1. a-SiO2 slab with 4.1 surface OH per nm², reaction O-[C4H12NSi]* + HfCp2Me2 → O-Hf(C5H5)2Me* + [C4H12NSi]Me (HfCp2Me2 = bis(cyclopentadienyl)dimethylhafnium) at a full inhibitor layer of bis(dimethylamino)dimethylsilane (bound by SiMe2(NMe2)2 + H* → SiC4H12N* + C2H7N; 2.1 per nm²), less one molecule per cell,, 1.45 nm² supercell, gas pressure 10 Pa: transition-state theory on optB88-vdW//r2SCAN+rVV10 (remark: not checked against measurements; a higher saddle may lie on the way; from a constrained structure, not a true saddle; one patch of a glass that a learned potential made; the reference layer relaxed to a lower form; the slab has a lower form; with estimated vibrations) log10 of the forward rate constant from the adsorbed state (s⁻¹) at 250 °C -17.1
2. a-HfO2 slab with 6.7 surface OH per nm², reaction [C4H9O3P]H* + Ru(EtCp)2 → [C4H9O3P]Ru(EtCp)* + EtCpH (Ru(EtCp)2 = bis(ethylcyclopentadienyl)ruthenium) at a full inhibitor layer of butylphosphonic acid (bound by BuPO3H2 + OH* → PC4H10O3* + H2O; 3.3 per nm²), less one molecule per cell,, 1.19 nm² supercell, gas pressure 10 Pa: transition-state theory on optB88-vdW//r2SCAN+rVV10 (remark: not checked against measurements; from a constrained structure, not a true saddle; one patch of a glass that a learned potential made; with estimated vibrations) log10 of the forward rate constant from the adsorbed state (s⁻¹) at 250 °C -15.0
3. amorphous Si3N4 with 4.3 NH2 and 4.3 NH per nm², reaction N-H* + butanal → N-(butanal·H)*, 1.16 nm² cell, gas at 10 Pa: transition-state theory on rev-vdW-DF2//r2SCAN+rVV10 (remark: this method missed its lab check on sticking probabilities; its edge-sharing tetrahedra may be unusually reactive; one patch of a glass that a learned potential made; the slab has a lower form; with estimated vibrations) log10 of the forward rate constant from the adsorbed state (s⁻¹) at 250 °C 4.9
4. amorphous Al2O3 with 7.2 OH per nm², reaction O-[C4H12NSi]* + AlMe2(OiPr) → O-AlMe(OiPr)* + [C4H12NSi]Me (AlMe2(OiPr) = isopropoxodimethylaluminium) at a full inhibitor layer of bis(dimethylamino)dimethylsilane (bound by SiMe2(NMe2)2 + H* → SiC4H12N* + C2H7N; 1.8 per nm²), less one molecule per cell,, 1.11 nm² cell, gas at 10 Pa: transition-state theory on ωB97M-V//r2SCAN+rVV10 (remark: not checked against measurements; from a constrained structure, not a true saddle; one patch of a glass that a learned potential made; other bonds change too; the slab has a lower form; with estimated vibrations) log10 of the forward rate constant from the adsorbed state (s⁻¹) at 250 °C -3.4